DFT results

compound & space group & system & theory & result & measured \\
\hline
Bi$_2$O$_3$ & #7 & - & r²SCAN & crystallographic density D$_x$ 9.22 g/cm³; cohesive energy E$_c$ 3.81 eV per atom & Bi2O3 (P21/c): cohesive energy = 1735.6 kJ/mol (298 K, enthalpy of atomisation at 298.15 K); Bi2O3 (bismite, P21/c): density = 9.37 g/cm³ \\
Cd$_4$NiO$_5$ & #166 & start: HSE06 & spin-polarised G₀W₀@HSE06 (with r2SCAN+U's spin-orbit coupling added) & fundamental gap from one-shot GW on top of HSE06 including spin–orbit effects 1.60 eV; conduction-band-edge exchange splitting ΔE$_{ex}$ (G₀W₀/HSE06 + SOC) 0.00 eV; onset of unoccupied d states measured from E$_C$ (G0W0+SOC, HSE06 starting point) 3.15 eV & - \\
AcTlPo$_2$ & #166 & - & HSE & theoretical E$_{gap}$ 1.53 eV & - \\
SrAgSb & #194 & - & r2SCAN+rVV10 & total magnetic moment per atom 0.00 μ_B/atom & - \\
ScAlB$_2$O$_6$ & #15 & - & DD-RSH-CAM & theoretical E$_{gap}$ 8.49 eV & - \\
CoTa$_2$O$_7$ & #1 & - & r2SCAN+U+rVV10 & theoretical E$_{gap}$ 0.47 eV & - \\
Hg$_3$Cd$_4$Te$_6$I$_2$ & #156 & - & r2SCAN+rVV10 & bulk modulus B 27 GPa & - \\
Cr$_4$Pd & #87 & - & r2SCAN+rVV10 & crystallographic density D$_x$ 7.57 g/cm³; formation energy with respect to competing phases 111 meV/atom; cohesive energy E$_c$ 3.83 eV per atom; electronic DOS g(E$_F$) 0.50 per eV per atom & - \\
RbCo3Ru4O12 & Im-3 & (110) surface & r²SCAN & surface energy σ 1.28 J/m² & - \\
RuRhInSb$_4$ & #14 & - & r²SCAN & E$_f$ -0.32 eV per atom & - \\
Hf$_4$GaSb$_3$ & #146 & - & r²SCAN & volume 21.4 Å3/atom & - \\
Li$_2$Mn$_2$GaTe$_5$ & #1 & transition: Curie & r²SCAN & magnetic disordering energy 55 meV per spin; local magnetic moment ratio m$_{disordered}$/m$_{ordered}$ 99 %; pressure difference Δp (magnetically disordered minus ordered) 0.0 GPa & - \\